Computed values

* C (Fd-3m), interstitial Mg, charge -2: DFT-PBEsol (remark: from a small supercell, whose images affect the defect strongly) Mg self-force constant along the softest principal axis 22.9 eV/Å², intermediate principal on-site spring constant k_mid of magnesium 30.2 eV/Å², largest eigenvalue of the on-site force-constant matrix of Mg 43.5 eV/Å²